DFT-PBEsol run on TaNbC (space group P3m1, trigonal), (11-20) facet, 4.7 Å film finished: work function = 3.6 eV
DFT-PBEsol run on NiCuAl3 (space group P-3m1, trigonal), (11-20) facet, 6.1 Å film finished: work function = 4.7 eV